First-principles data

r²SCAN+U run on ZnCoGe2O6 (space group P-1) finished: magnitude of e²qQ/h at the Co site = 101 MHz, highest ν_NQR(Co) = 21.0 MHz
DFT-HSE06 run on K4CrO4 (space group P-1) finished: computed min. direct gap = 3.13 eV